According to DFT-PBE, niobium tungsten vanadium oxide (Nb<sub>2</sub>WVO<sub>8</sub>) (space group Pmmm) has a calculated bandgap of 0.0 eV.
At the PBE+U level, BaSrMnSnO<sub>6</sub> (space group P3m1) shows a maximum site-projected spin moment of 2.987 Bohr magnetons.